Calculated properties

RhTlCs2Cl6 (Fm-3m, no. 225) / HLE17 (remark: doubtful) / reciprocal of the direction-averaged inverse hole effective mass 5.307 mₑ
ZnPbSSe (P6_3mc, no. 186) / vdW-DF-C09 / reciprocal of the direction-averaged inverse hole effective mass 0.550 mₑ
GaHg2NaS4 (I-42m, no. 121), +2.25% biaxial strain in the (001) plane / SOGGA / reciprocal of the direction-averaged inverse hole effective mass 0.299 mₑ / strain-induced change in total energy 2.653 meV atom⁻¹ / mean in-plane stress σ_∥ (positive = tensile) 0.797 GPa
CsClF (I4/mmm, no. 139) / BEEF-vdW (remark: doubtful) / reciprocal of the direction-averaged inverse hole effective mass 6.957 mₑ